r2SCAN+rVV10 run on Pb3SnSe4 in P4/mmm finished: permittivity at 633 nm (ε1) = 26, permittivity at 633 nm (ε2) = 18
DFT (r2SCAN) run on Ir₃Rh₃Nb₂ in Pmmm finished: permittivity at 633 nm (ε1) = 12, permittivity at 633 nm (ε2) = 51